Computed values

Q: What does r2SCAN+rVV10 give for P42/mnm MgF2(100) on Fm-3m HfO2(110), fit 2?
A: The ideal work of separation (W_sep) is 1.33 J m⁻², the shortest interatomic distance across the interface is 1.91 Å and the interfacial dipole is 1.92 eV.

Task: estimate the a dielectric-dependent hybrid + spin-orbit coupling result for the β-(In0.125Ga0.875)2O3/β-AlGaO3 heterojunction (substrate: β-Ga2O3(001)).
Answer: conduction band offset of β-AlGaO3 with respect to β-(In0.125Ga0.875)2O3 1.07 eV, theoretical E_g(β-(In0.125Ga0.875)2O3) 4.86 eV and theoretical E_g(β-AlGaO3) 6.04 eV

Q: What does HSE06 + spin-orbit coupling give for the InGaAs (In content 93.75%)/gallium antimonide heterojunction (substrate: In0.875Al0.125As(110))?
A: The conduction band offset of GaSb with respect to In0.9375Ga0.0625As is 1.01 eV, the valence band offset of In0.9375Ga0.0625As with respect to GaSb is -0.665 eV, the theoretical E_g(In0.9375Ga0.0625As) is 0.333 eV and the theoretical E_g(GaSb) is 0.674 eV.

Q: What does r2SCAN meta-GGA give for La2O7Th2 (space group R-3m, rhombohedral) (partner: Al(001), face: (0 0 1))?
A: The r²SCAN adhesion energy per unit area on aluminum (001) is 0.82 J m⁻² and the W_ad/W_coh with Al(001) (r2SCAN) is 0.38.